First-principles data

Q: What does mTASK give for Cs2InH5 [P4/mmm] (-1% uniaxial strain along [110]) (remark: doubtful: the differences between the cells may be largely numerical noise or rounding)?
A: The mean electron effective mass is 0.58 m_e.

Task: estimate the SG4 result for wolframite-type GaTaO₄ (+3% (001) biaxial strain, out-of-plane dimension fixed).
Answer: mean electron effective mass 0.91 m_e

Q: What does SevenNet-l3i5 (machine-learned potential) give for CsY₂F₇ [No. 65]?
A: The shear modulus (Hill average) is 28.18 GPa, the Young's modulus (Hill average) is 72.89 GPa, the Poisson's ratio (Hill average) is 0.293, the longitudinal speed of sound in a polycrystal is 4.910 km/s, the transverse speed of sound in a polycrystal is 2.656 km/s and the elastic Debye temperature is 334.0 K.

Task: estimate the DFT (r2SCAN) result for Sr3Ru2Se7 [I4/mmm].
Answer: density of states within about 0.4 eV of the Fermi level 0.699 states/eV per atom

Q: What does PET-OMat-S (machine-learned potential) give for Ba5In [P4/mmm] (+2% uniaxial strain along [100])?
A: The volume is 57 Å³/atom.

Task: estimate the DFT (PBEsol) result for La₂PdGa₃ [No. 69].
Answer: volume 22 Å³/atom

Task: estimate the DFT (r2SCAN) result for Cu₂NF [No. 141].
Answer: volume 10 Å³/atom

Task: estimate the DFT (r2SCAN) result for Cu₂O [No. 225].
Answer: density 7.199 g/cm³, mean distance to the nearest neighbour 2.205 Å, lattice constant a 5.092 Å and mean distance from the Cu site to its 4 nearest neighbours 2.205 Å
In the lab, Cu2O (cubic, Pn-3m) shows a density of 6 g/cm³ (298 K).

Task: estimate the DFT (r2SCAN) result for Al₅BNP₃As₂ [No. 6].
Answer: mean distance from the B site to its first shell of neighbours 1.566 Å

Task: estimate the DFT (r2SCAN) result for CuZnO₂ [No. 156].
Answer: volume 12 Å³/atom

Task: estimate the DFT (r2SCAN) result for SrCaY₄O₈ [No. 38] (remark: doubtful).
Answer: hole mass (harmonic mean over directions) 1.446 m_e

Task: estimate the DFT (PBEsol) result for MnPd6Au2 [C2/m].
Answer: density of states within about 0.2 eV of the Fermi level 0.891 states/eV per atom, spin polarisation near the Fermi level 1.20 % and largest spin moment on one atom 3.885 μB

Task: estimate the hybrid DFT (HSE06) result for Zr₃TiV₂Ge₄ [No. 38].
Answer: density of states within about 0.2 eV of the Fermi level 0.377 states/eV per atom

Q: What does hybrid DFT (HSE06) give for CsMg4PAs2 [P4/mmm]?
A: The formation energy is -0.8 eV/atom.

Q: What does TM give for Nb₂RuIrO₈ [No. 44] (biaxially strained by +0.5% in the (001) plane)?
A: The density of states within about 0.4 eV of the Fermi level is 0.225 states/eV per atom, the spin polarisation near the Fermi level is -29.61 %, the largest spin moment on one atom is 0.650 μB, the energy relative to the unstrained cell is 0.543 meV/atom and the mean in-plane stress, positive in tension is 1.947 GPa.

Q: What does MS2 give for fcc Ir (biaxially strained by +1.5% in the (110) plane)?
A: The density of states within about 0.2 eV of the Fermi level is 0.912 states/eV per atom, the mean Fermi velocity is 7.805 10⁵ m/s, the energy relative to the unstrained cell is 15.98 meV/atom and the mean in-plane stress, positive in tension is 12.06 GPa.

Task: estimate the DFT-LDA result for Hf₄O [No. 221].
Answer: computed band gap 0.0 eV

Q: What does DFT-LDA give for Na₂PbI₄ [No. 65]?
A: The computed band gap is 2.7 eV.

Task: estimate the optB88-vdW+SOC result for fcc Co (↑↑↓↓).
Answer: net magnetic moment 0.0 μB/atom
In the lab, Co (close-packed cubic, Fm-3m) shows a saturation moment per atom of 1.7 μB.

Task: estimate the PBEsol+DMFT result for Cu3Au-type VPt₃.
Answer: largest lasting moment of a d shell in the paramagnet 1.358 μB, largest instantaneous moment of a d shell 2.221 μB and mass enhancement of the quasiparticles 2.088

Q: What does PET-OMat-S (machine-learned potential) give for Mg₄BC [No. 164] (100% unlike-species pairs, P-3m1 ordering)?
A: The shear modulus (Hill average) is 40.80 GPa, the Young's modulus (Hill average) is 102.4 GPa, the highest zone-centre vibration of the computed cell is 839.0 cm⁻¹, the energy relative to the P3m1 order is 0.065 meV/atom, the Poisson's ratio (Hill average) is 0.255 and the longitudinal speed of sound in a polycrystal is 7.454 km/s.

Task: estimate the HSEsol result for Sr₄Sb₂S [No. 139].
Answer: computed band gap 1.3 eV

Task: estimate the SOGGA result for TlRuCrO₆ [No. 149] (remark: doubtful).
Answer: volume 12 Å³/atom

Task: estimate the DFT (PBEsol) result for MnTiSb₂ [No. 164] (parallel magnetic moments).
Answer: lattice constant a 3.915 Å, lattice constant c 6.034 Å, density 7.180 g/cm³ and mean distance to the nearest neighbour 2.689 Å

Task: estimate the DFT (PBEsol) result for Li₃Sn [No. 225].
Answer: density of states within about 0.2 eV of the Fermi level 0.321 states/eV per atom, mean Fermi velocity 8.210 10⁵ m/s, shear modulus (Hill average) 21.18 GPa, Young's modulus (Hill average) 51.65 GPa, elastic constant C11 42.02 GPa and elastic constant C12 25.03 GPa

Task: estimate the hybrid DFT (HSE06) result for LaAu2Cu2 [I4/mmm].
Answer: volume 20 Å³/atom

Task: estimate the DFT (r2SCAN) result for ordered Mg₀.₅Zn₁.₅La [No. 123] (shear strain of +4.5% between the [110] and [001] directions).
Answer: mean distance to the nearest neighbour 2.993 Å, shortest distance from Mg to its first shell of neighbours 2.827 Å and longest distance from Mg to its first shell of neighbours 2.952 Å

Q: What does r2SCAN+D3(BJ) give for SmS₂ [No. 57] (remark: doubtful: it includes the strain energy of another functional's geometry)?
A: The formation energy is -1.8 eV/atom.

Q: What does SCAN+rVV10 give for HfTi₂SnS₈ [No. 156]?
A: The computed band gap is 0.7 eV.

Q: What does hybrid DFT (HSE06) give for Mn₆Fe₃Co₂Ni [No. 8] (33% unlike-species pairs, Cm ordering) (remark: doubtful: it includes the strain energy of another functional's geometry)?
A: The energy relative to the Cm order with 67% unlike pairs is -0.337 meV/atom.

Q: What does hybrid DFT (HSE06) give for La3In2Ga [P-3m1]?
A: The lowest optical phonon at the zone centre (negative if imaginary) is 62.22 cm⁻¹.

Task: estimate the DFT (PBEsol) result for AlNi2Cu5 [C2/m].
Answer: density of states within about 0.2 eV of the Fermi level 0.398 states/eV per atom